Calculated properties

We ran PBEsol + Kubo-Greenwood on Ru randomly substituted for Al in tetragonal Ru$_{2}$Al$_{3}$ (I4/mmm) (concentration 10% on the aluminum sublattice, 6.0 per 100 sites overall, frozen ions, orientationally averaged) (remark: not checked against measurements; over 15% unsure, as the sampled cells differ; run without spin, though such a defect may be magnetic) and found that its residual electrical resistivity is 177 μΩ·cm and its residual resistivity per unit defect concentration is 30 μΩ cm per % of sites. We ran PBEsol + Kubo-Greenwood on C randomly substituted for Si in orthorhombic NiSi (Pnma) (concentration 12% on the silicon sublattice, 6.2 per 100 sites overall, frozen ions, orientationally averaged) (remark: not checked against measurements; over 15% unsure, as the sampled cells differ) and found that its residual electrical resistivity is 56.7 μΩ·cm and its residual resistivity per unit defect concentration is 9.1 μΩ cm per % of sites. When vacancies created by randomly removing Re atoms in tetragonal Re$_{2}$Al (I4/mmm) (concentration 9% on the rhenium sublattice, 6.2 per 100 sites overall, frozen ions, orientationally averaged) is calculated with LDA + Kubo-Greenwood on PBEsol geometries (remark: not checked against measurements), the residual electrical resistivity is 145 μΩ·cm and the residual resistivity per unit defect concentration is 23 μΩ cm per % of sites. When randomly placed interstitial C atoms in RhAl (Pm-3m) (6.1 per 100 lattice sites, atoms at rest, averaged over directions) is calculated with PBEsol + Kubo-Greenwood (remark: not checked against measurements; a cell changed shape, which a film might not allow), the residual electrical resistivity is 85.3 μΩ·cm and the residual resistivity per unit defect concentration is 14 μΩ cm per % of sites.